Computed values

Calculations on AlN/In0.0625Al0.8125Ga0.125N, coherently strained to (0001)-oriented Al0.5625Ga0.4375N with HSE06 + SOC (remark: this method failed a lab check: barrier for holes) yield a band offset VBM(AlN) − VBM(In0.0625Al0.8125Ga0.125N) of -0.0899 eV.

With HSE06 + SOC, we obtain for Ga0.5In0.5P/In0.375Al0.625As0.1875P0.8125, coherently strained to (001)-oriented GaAs a band offset CBM(In0.375Al0.625As0.1875P0.8125) − CBM(In0.5Ga0.5P) of -0.0373 eV, a band offset VBM(In0.5Ga0.5P) − VBM(In0.375Al0.625As0.1875P0.8125) of 0.182 eV, a computed band gap Eg of Ga0.5In0.5P of 1.94 eV and a computed band gap Eg of In0.375Al0.625As0.1875P0.8125 of 2.08 eV.

Calculations on TiAl on Si(111) with r²SCAN with HSE06 band edges (remark: this method failed a lab check: a barrier's change between two nitrides or other such compounds on Si or Ge) yield an Ec − EF at the interface of 0.622 eV and an EF − Ev at the interface of 0.497 eV.

Calculations on the R-3m BaSiF6 (11-20)/Pnma Ca2GeO4 (101) interface with r²SCAN+rVV10 with HSE06 band edges yield a band offset VBM(BaSiF6) − VBM(Ca2GeO4) of -3.45 eV and a band offset CBM(BaSiF6) − CBM(Ca2GeO4) of 1.42 eV.

With r²SCAN+rVV10 with HSE06 band edges, we obtain for I4/mmm Bi2O2Te(103) on P-4m2 InGaP2(100) [zincblende (110)] a band offset VBM(Bi2O2Te) − VBM(InGaP2) of 0.364 eV and a band offset CBM(Bi2O2Te) − CBM(InGaP2) of -1.22 eV.

Calculations on I-42d ZnSiAs2 (110) with a P6_3/mmc Ti2AlN (0001) overlayer with r²SCAN+rVV10 (remark: this method failed a lab check: work of separation) yield a W_sep of 3.28 J m⁻².

With HSE06 + SOC, we obtain for AlAs0.375P0.625/In0.125Al0.875P on GaAs(001) a band offset CBM(In0.125Al0.875P) − CBM(AlAs0.375P0.625) of -0.0416 eV, a band offset VBM(AlAs0.375P0.625) − VBM(In0.125Al0.875P) of 0.0952 eV, a computed band gap Eg of AlAs0.375P0.625 of 1.90 eV and a computed band gap Eg of In0.125Al0.875P of 1.95 eV.

Calculations on ZrSi2 on AlSb(110) with DFT (r2SCAN) yield an interfacial energy of 0.842 J m⁻².

Calculations on Ima2 Sr2In2O5 (100) with a Fm-3m NaCl (110) overlayer with r²SCAN+rVV10 yield a W_sep of 0.678 J m⁻² and a shortest film–substrate distance of 2.25 angstrom.

Calculations on monolayer CaI2 stacked on monolayer MoS2 with r²SCAN+rVV10 with HSE06 band edges yield a band offset CBM(CaI2) − CBM(MoS2) of 1.73 eV.

Calculations on R-3m Sb2Te3 (0001) with a Pnma K2SO4 (100) overlayer with r²SCAN+rVV10 yield a W_sep of 0.156 J m⁻², a shortest film–substrate distance of 3.23 angstrom and an interfacial dipole of -0.294 eV.

With r²SCAN+rVV10 with HSE06 band edges, we obtain for the 1L ZrS3/1T-TaSe2 interface (remark: this method failed a lab check: a barrier's change between two contacts, against spectra) an Ec − EF at the interface of 0.421 eV and an EF − Ev at the interface of 1.60 eV.